Computed values

* vacuum-separated Hf0.5Zr0.5O2 (111) slab containing 2 cation planes and constructed from the non-centrosymmetric orthorhombic structure (space group Pca2_1), polar axis c, Hf and Zr in alternate planes, bare: r2SCAN+rVV10 (remark: not checked against measurements; includes the effect of the field from its faces' net charge) slab energy in excess of the bulk crystal divided by the total area of both surfaces 1.530 J m⁻², energy measured from that of the bulk P21/c monoclinic structure 1122.2 meV per cation
* beta1-Cu3Al (space group Fm-3m): RPBE (remark: not checked against measurements; the lattice has imaginary phonons at 295 K in one or more functionals) spin-summed Fermi surface area 41.4 Å⁻², mean Fermi velocity vF 11.9 ×10⁵ m/s, g(EF), electronic density of states per atom at the Fermi level 0.280 states/(eV atom)
* InGaZnO4 in a low-density amorphous state at 4.75 g/cm³, In atom (bonded to 5 O; 3.28 Å from the defect) at an O vacancy holding two H (charge +2; as one H on metal and a hydroxyl; the missing O was bonded to 2 In and 1 Ga; nearest metals Ga at 1.7 Å, In at 2.0 Å, In at 2.3 Å, In at 3.6 Å and Zn at 4.6 Å): r²SCAN (remark: such values missed their lab check, which had only other elements; a learned potential made the glass) QCC C_Q for In-115 -317 MHz, EFG asymmetry parameter η 0.86
* reaction HCO(a) → CH(a) + O(a) on PtSi(011), Si termination, b < a < c axis convention: harmonic transition-state theory on r2SCAN+rVV10//rev-vdW-DF2 (remark: the same calculation in rev-vdW-DF2 missed its lab check on barriers; the surface itself rearranges) base-10 logarithm of the per-site reverse rate constant in s⁻¹ at 300 °C and unit coverages 2.4
* isolated neutral Cu–Ir atom pair, lowest electronic state found, classical scattering by the repulsive part of the potential, Ir striking Cu at rest, by laboratory energy: scalar-relativistic r2SCAN (remark: not checked against measurements) nuclear stopping cross-section εn at an incident energy of 402 eV 640 eV Å², nuclear stopping cross-section εn at an incident energy of 1207 eV 1250 eV Å², nuclear stopping cross-section εn at an incident energy of 4025 eV 2430 eV Å², nuclear stopping cross-section εn at an incident energy of 12075 eV 4130 eV Å²
* otherwise Cl-covered Si(001) with a (2×1) reconstruction, reaction Cl* + H* → HCl(g) (recombinative desorption) at the two atoms of one dimer (Si-Cl and Ge-H), 2.36 nm² cell: r2SCAN+rVV10 (remark: not checked against measurements) ΔE_rxn (separated products) 2.65 eV, energy change of reaction up to the adsorbed products 2.01 eV, desorption energy of the gaseous product 0.63 eV
* amorphous Al2O3 film on amorphous Si3N4, Si atom (bonded to 3 O at 1.61 to 1.72 Å and 1 N at 1.62 Å; 0.6 Å into the amorphous Si3N4 from the interface) in a stack: r2SCAN ΔSCF on HSE06 geometries (remark: atoms' shifts narrowly missed their lab check; one small model of the interface; the frozen core made Si's shifts 12% too large in test molecules) Si 2p BE shift (reference: mean peak position inside the amorphous Si3N4 film) 2.03 eV
* the aqueous cleavage of the Si-O bond of Si(OH)F2-OSiH3 (a cluster model of SiO2) by H3PO4 with H3O⁺, 3 further explicit waters, etchant at 1 mol/L, its parts already together, associative path: LC-ωPBE-D3(BJ)/SMD//B3LYP-D4 (remark: this method missed its lab check) relative Gibbs energy of the pre-reactive complex (25 °C, separated reactants as zero) 18.3 kJ mol⁻¹, Gibbs free energy change at 25 °C from the separated reactants to transition state 1 (Si-O bond-forming step) 36.3 kJ mol⁻¹, ΔG of the first intermediate (adduct) vs. separated reactants at 25 °C 25.0 kJ mol⁻¹, ΔG(separated reactants → TS2) at 25 °C (H transfer) 48.9 kJ mol⁻¹, G(INT2, adduct) − G(separated reactants) at 25 °C 49.2 kJ mol⁻¹, Gibbs energy ΔG of the Si–O bond-breaking transition state TS3 at 25 °C referenced to infinitely separated reactants 55.8 kJ mol⁻¹
* Cu(C2H5)* on Cu(111): rev-vdW-DF2 nearest-neighbor distance from adsorbate Cu to surface Cu 2.40 Å, d(Cu–C) in the adsorbate 1.94 Å, largest C-H bond length inside the adsorbate 1.11 Å, C-C bond length of the adsorbed species 1.52 Å
* diamond-cubic Ge (space group Fd-3m), interstitial Cu: r2SCAN with HSE06 band edges + a hydrogenic model with r2SCAN's band mass (remark: an unsure finite-size correction; a lower state may be missing; spin-orbit coupling matters here, and is left out; too shallow, from the light mass at Γ; less sure for a partly filled d or f shell; this method missed its lab check) (1+/0) donor level above the valence band 0.76 eV, (1+/0) donor level below the conduction band 0.00 eV; vs experiment: Ge (Fd-3m): defect level above the valence band = 0.23 eV (for Cu, interstitial Cu, deep donor, level H3, p-type, DLTS)
* CHCHCHC(CH)CHC adsorbed on Rh(111) precovered with 3.0 I per nm², 1.01 nm² cell: r2SCAN+rVV10//rev-vdW-DF2 (remark: the same calculation in rev-vdW-DF2 missed its lab check on clean surfaces; the slab's lower magnetic state isn't used) formation energy ΔEf with respect to gaseous CH4 and H2 8.08 eV, adsorption energy difference from the bare surface (positive if weaker) 0.84 eV
* AlCl3(ads) on clean Ti(0001), coverage 0.84 per nm², intact: r2SCAN+rVV10 (remark: may include a change of the slab's magnetic state; the slab's magnetism is unchecked; the slab's magnetism is probably much exaggerated; at best metastable, as a reacted form is lower in r2SCAN+rVV10) shortest bond length between an Al atom of the adsorbate and an Ti atom of the surface 2.48 Å, shortest bond length between an Cl atom of the adsorbate and an Ti atom of the surface 2.50 Å, largest change in Al-Cl bond length on adsorption 0.244 Å
* clean (110) facet of Mo, MoO2Cl2 adsorbed on a full inhibitor layer of HCOOH (bound by HCOOH → CHO2* + ½ H2; 7.2 per nm²), 1.54 nm² cell: rev-vdW-DF2//r2SCAN+rVV10 (remark: not checked against measurements; the adsorbed precursor is ionized, so this holds only at about one per cell) molecular ΔE_ads (negative for binding) -0.64 eV
* a-SiO2 slab with 4.1 surface OH per nm², reaction O-H* + Mo(PhEt)2 → O-Mo(PhEt)(PhEt·H)* (Mo(PhEt)2 = bis(ethylbenzene)molybdenum), 1.45 nm² cell, gas at 10 Pa: transition-state theory on optB88-vdW//r2SCAN+rVV10 (remark: r2SCAN+rVV10 missed its lab check on sticking probabilities; a lower path may exist; an approximate top, which may be no true saddle; one patch of a glass that a learned potential made; the product can fall back, so it assumes a further step that takes 1 s; the slab has a lower form) log10(r_net / s⁻¹) per site at 150 °C, competing reactions neglected -0.4, log10(r_net / s⁻¹) per site at 250 °C, competing reactions neglected -2.2, log10(r_net / s⁻¹) per site at 350 °C, competing reactions neglected -4.4, log10(r_net / s⁻¹) per site at 450 °C, competing reactions neglected -5.9
* a 6-atom Al cluster on TiN(111), with a full layer of O in the places of the next N, lowest heaped or upright form: r2SCAN+rVV10 (remark: an idealized termination) smallest Al-Al separation within the cluster 2.60 Å, shortest distance to a surface O atom 1.84 Å, Σq_Bader over the cluster atoms 6.42 e, Hirshfeld net spin population N↑ − N↓ of the cluster 0.7 Bohr magnetons, adhesion energy relative to the free cluster frozen in its supported geometry (positive = bound) 11.27 eV
* gaseous SnCl(OH)2, name: chlorodihydroxotin: ωB97M-V//ωB97X-D3(BJ) contribution of tin 5s atomic orbitals to the molecular orbital that loses an electron on vertical ionization 31 %, contribution of oxygen 2p atomic orbitals to the molecular orbital that loses an electron on vertical ionization 26 %, contribution of tin 5p atomic orbitals to the molecular orbital that loses an electron on vertical ionization 22 %, contribution of chlorine 3p atomic orbitals to the molecular orbital that loses an electron on vertical ionization 15 %, weight of the vertical-ionisation hole orbital outside the span of the occupied free-atom shells 4 %, RMS radius of the orbital vacated by vertical ionization 1.9 Å
* gas-phase dissociative ionization e⁻ + Mo(NtBu)2F2 → Mo(NtBu)F2 + NtBu⁺ (rearranged) + 2 e⁻: r2SCAN-D4//ωB97X-D3(BJ) (remark: not checked against measurements; the double hybrid and the other functionals disagree) thermochemical reaction threshold ΔE(0 K) 10.52 eV
* gaseous TiMe, name: methyltitanium: ωB97M-V//ωB97X-D3(BJ) contribution of titanium 4s atomic orbitals to the molecular orbital that loses an electron on vertical ionization 75 %, contribution of titanium 3d atomic orbitals to the molecular orbital that loses an electron on vertical ionization 19 %, weight of the vertical-ionisation hole orbital outside the span of the occupied free-atom shells 5 %, RMS radius of the orbital vacated by vertical ionization 1.9 Å
* O vacancy close to the Al0.25Ga0.75N(0001)/Al2O3 interface, 1.1 Å into the amorphous Al2O3 from interface 2, the N face, (000-1), of Al0.25Ga0.75N against Al2O3: HISS (remark: one site in one model; a nearby site is lower; a lower state of another sort isn't counted; the defect moves or rebonds away from this site; a lower structure may be missing; the same calculation in HSE06 missed its lab check) +2/0 CTL relative to the Al0.25Ga0.75N VBM 2.12 eV
* hydroxylated ZrO2(-111) in the monoclinic phase, with 4.5 bridging OH/nm², MoCl5 adsorbed on a full inhibitor layer of acetylacetone (enol) (bound by Hacac + OH* → C5H7O2* + H2O; 3.0 per nm²), 1.33 nm² cell, gas at 10 Pa: transition-state theory on HSE06-D3(BJ)//r2SCAN+rVV10 (remark: not checked against measurements; the adsorbed precursor is ionized, so this holds only at about one per cell; with estimated vibrations) log10(θ) at adsorption-desorption equilibrium for the intact molecule, 400 °C, reactions ignored -8.4
* gaseous Ta(NMe2)4, name: tetrakis(dimethylamido)tantalum: r2SCAN-D4//ωB97X-D3(BJ) (remark: not checked against measurements; the ion is at best metastable) adiabatic electron affinity -0.31 eV, VDE (anion) 0.68 eV
* gas-phase reaction HfCl2 → HfCl + Cl: a collision-limit estimate on CCSD(T)//PBE0-D3(BJ) (remark: not checked against measurements; spin-orbit coupling is treated only roughly) log10 of an upper bound on the high-pressure rate constant in s⁻¹ at 200 °C -41.0, log10 of an upper bound on the high-pressure rate constant in s⁻¹ at 300 °C -31.0, log10 of an upper bound on the high-pressure rate constant in s⁻¹ at 400 °C -24.0
* TiSi2 (space group Fddd), off-center F on Ti's site, with a the shortest axis and c the longest: RPBE + defect scattering theory (remark: not checked against measurements) orientationally averaged specific residual resistivity (dilute limit) 35.9 μΩ cm per at.%
* gaseous LaFCl2, name: dichlorofluorolanthanum: binary-encounter-Bethe (BEB) theory on Hartree-Fock orbitals with an ωB97M-V threshold (remark: not checked against measurements; Hartree-Fock's electronic state may differ from DFT's) electron-impact total ionization cross section (TICS) at 100 eV 11.5 Å², electron-impact total ionization cross section (TICS) at 200 eV 9.18 Å², electron-impact total ionization cross section (TICS) at 500 eV 5.42 Å², electron-impact total ionization cross section (TICS) at 1000 eV 3.29 Å²